Calculations on potassium at the strontium position in SrZn₂Al₆ (P4/mmm) (1/4 substitution) with WC yield a DOS within ~0.4 eV of EF of 0.411 states/eV per atom.
Calculations on Gd₄PdGa₁₂ (Im-3m) with DFT-PBEsol yield a DOS within ~0.4 eV of EF of 0.361 states/eV per atom and a largest atomic spin magnetic moment of 6.977 μ_B.
Calculations on gallium at the silicon position (site 2 of 3) in TiNbNi₂Si₄ (P4mm) (1/16 substitution) with OFR2 yield a DOS within ~0.4 eV of EF of 0.643 states/eV per atom.
Calculations on nickel at the iron position in Ta₄FeP (P4/mcc) (1/4 substitution) with DFT-PBEsol yield a DOS within ~0.4 eV of EF of 0.801 states/eV per atom.
Calculations on lead at the bismuth position (next to 1 Bi, 6 Ca and 1 Zn) in Ca₂Zn₂Bi₃ (P-1) (1/12 substitution) with DFT-PBEsol yield a DOS within ~0.4 eV of EF of 0.196 states/eV per atom.
Calculations on Cu3SbSe4 (I-42m) with N12 yield a DOS within ~0.4 eV of EF of 0.378 states/eV per atom.
Calculations on Nb₆MnRh (Pm-3) with HSEsol yield a DOS within ~0.4 eV of EF of 0.579 states/eV per atom.
Calculations on TiTaC2 (P4mm) with DFT-HSE06 yield a DOS within ~0.4 eV of EF of 0.220 states/eV per atom.
With r2SCAN+D3(BJ)-ATM, we obtain for zinc at the aluminum position (site 6 of 10) in Ag₃Al₅ (P3m1) (10% Zn-doped) a DOS within ~0.4 eV of EF of 0.321 states/eV per atom.
With DFT-PBEsol, we obtain for arsenic at the manganese position in manganese aluminum (Pm-3m) (1/16 substitution) a DOS within ~0.4 eV of EF of 0.882 states/eV per atom, a spin polarisation near the Fermi level of -58.01 %, a total magnetic moment per cell of 26.19 μ_B and a largest atomic spin magnetic moment of 2.262 μ_B.
Calculations on a neutral manganese vacancy (next to 4 Ir and 4 Mn) in Mn₂IrAl (F-43m) (supercell of 32 atoms) with DFT-r2SCAN yield a DOS within ~0.4 eV of EF of 0.335 states/eV per atom, a spin polarisation near the Fermi level of 19.94 %, a total magnetic moment per cell of 57.59 μ_B and a largest atomic spin magnetic moment of 3.940 μ_B.
Calculations on PbGe₅Se₆ (P-62m) with DFT-PBEsol yield a DOS within ~0.4 eV of EF of 0.213 states/eV per atom and a maximum zone-centre vibrational frequency of the computational cell of 171.6 1/cm.
Calculations on a neutral Se vacancy (site 2 of 3) in Mo3VS5Se3 (P3m1) (36-atom cell) with HSE06+D3(BJ) yield a DOS within ~0.4 eV of EF of 0.048 states/eV per atom, a spin polarisation near the Fermi level of 6.86 %, a total magnetic moment per cell of 3.033 μ_B and a largest atomic spin magnetic moment of 1.128 μ_B.
With HSE12s, we obtain for aluminum at the cobalt position in CoPdCuSn (P3m1) (1/9 substitution) a DOS within ~0.4 eV of EF of 0.381 states/eV per atom.
With DFT-HSE06, we obtain for La₂Au₄GaSi₃ (P-4m2) a DOS within ~0.4 eV of EF of 0.284 states/eV per atom.
With DFT-PBEsol, we obtain for Cd₂OTe (I-42d) a DOS within ~0.4 eV of EF of 0.209 states/eV per atom.
With DFT-PBEsol, we obtain for PdNiGa (P4/nmm) a DOS within ~0.4 eV of EF of 0.669 states/eV per atom.
Calculations on lead at the copper position in La₂Cu₂O₅ (Pbam) (1/8 substitution) with DFT-HSE06 yield a DOS within ~0.4 eV of EF of 0.161 states/eV per atom.
Calculations on antimony at the indium position (site 1 of 2) in ordered In₀.₆Ga₀.₄Te (C2/m) (11.1% Sb-doped) with DFT (LDA) yield a DOS within ~0.4 eV of EF of 0.409 states/eV per atom.
With HISS+SOC, we obtain for Mo₂Pt₄Ni₃ (C2/m) a DOS within ~0.4 eV of EF of 0.376 states/eV per atom.
Calculations on Ca₆Zn₅Sn (Immm) with r2SCAN+D3(BJ) yield a DOS within ~0.4 eV of EF of 0.518 states/eV per atom.
With DFT-r2SCAN, we obtain for a neutral copper vacancy (3-fold site) in Ca₂LaCu₄Si₄ (Immm) (supercell of 33 atoms) a DOS within ~0.4 eV of EF of 0.419 states/eV per atom.
Calculations on a neutral nickel vacancy in Ti₂CoNi₂Si₁₀ (R-3m) (supercell of 45 atoms) with vdW-DF-cx yield a DOS within ~0.4 eV of EF of 0.339 states/eV per atom.
Calculations on molybdenum at the titanium position (next to 6 Al, 2 Cu and 4 Ti) in Ti₆CuAl₅ (Cmmm) (1/18 substitution) with DFT-r2SCAN yield a DOS within ~0.4 eV of EF of 0.800 states/eV per atom.
Calculations on YScInAl (F-43m) with rev-vdW-DF2 yield a DOS within ~0.4 eV of EF of 0.590 states/eV per atom.
With DFT-PBEsol, we obtain for ditungsten trinitride (Cm) (remark: doubtful: the average over energy may be far from the value at the Fermi level itself, and can even change the other way) a DOS within ~0.4 eV of EF of 0.099 states/eV per atom.
With r2SCAN+D3(BJ)-ATM, we obtain for arsenic at the phosphorus position (4-fold site) in Sr₂Cu₄GeP₃ (P-4m2) (1/12 substitution) a DOS within ~0.4 eV of EF of 0.287 states/eV per atom.
With DFT-r2SCAN, we obtain for a neutral Zr interstitial in Zr2TiRh3 (Immm) (36-atom cell) a DOS within ~0.4 eV of EF of 0.579 states/eV per atom.
Calculations on Cd substituting for Bi in PdSn6Bi2 (P31m) (1 in 6) with DFT-r2SCAN yield a DOS within ~0.4 eV of EF of 0.420 states/eV per atom.
With SOGGA, we obtain for a neutral gallium vacancy (site 1 of 2) in MgPt₁₂Ga₃ (P4/mmm) (supercell of 32 atoms) a DOS within ~0.4 eV of EF of 0.716 states/eV per atom.
With OFR2, we obtain for Sr₂Pt₃AgAl₄ (P-4m2) a DOS within ~0.4 eV of EF of 0.532 states/eV per atom.
Calculations on aluminum at the indium position in ScIn₂Hf₄N₇ (C2/m) (1/4 substitution) with vdW-DF2 yield a DOS within ~0.4 eV of EF of 0.173 states/eV per atom.